β-Si3N4(0001) with 6.0 NH2 and 6.0 NH per nm², reaction N-H* + HfCl4 → N-HfCl3* + HCl (first ligand exchange), 1.50 nm² cell
functional: ωB97M-V//r2SCAN+rVV10
remark: r2SCAN+rVV10 missed its lab check on barriers; a higher saddle may lie on the way; a lower path may exist; the path ends above the lowest product, and the step's own rise may be far lower
ΔE‡_overall, largest rise from any state to a subsequent one, desorption step included: 1.01 eV

diffusion of the pair of substitutional Si and a vacancy on Ta sites along the Σ7 (21-30) twin boundary in WC-type TaN
functional: RPBE
remark: not checked against measurements
barrier height for diffusive migration along [0001]: 3.49 eV
barrier height for diffusive migration along [45̄10]: 5.42 eV